Simulation summary

Compound & Symmetry & System & Functional & Result \\
\hline
Al1 Co1 Ge1 & P4/nmm, tetragonal & - & DFT-PBEsol & N(E) within ~0.2 eV of E$_{F}$ 0.459 states/eV per atom; spin polarisation near the Fermi level 25.94 %; Voigt–Reuss–Hill shear modulus 71.16 GPa; polycrystalline Young's modulus (Hill) 181.6 GPa; elastic constant C$_{11}$ 220.5 GPa; elastic constant C$_{12}$ 66.21 GPa \\
Co1 Ge4 Ir2 & - & thin film exposing the (110) face, thickness ≈ 10 Å, indices referred to the ordered cell & optB88-vdW & N(E) within ~0.2 eV of E$_{F}$ 0.620 states/eV per atom \\